DFT results

| Compound | Space group | System | Method | Mean outward NN displacement Δr around the defect [angstrom] | Greatest distance moved by any host atom [angstrom] |
|---|---|---|---|---|---|
| tetragonal EuBi2O4Cl | P4/mmm | neutral Bi antisite on the Eu site, 32-atom supercell | DFT-PBEsol | 0.038 | 0.039 |
| monoclinic MgZn3S2Te2 | Pm | neutral Te vacancy defect (next to 1 Mg and 3 Zn), 32-atom supercell | DFT-r2SCAN | -0.320 | 0.771 |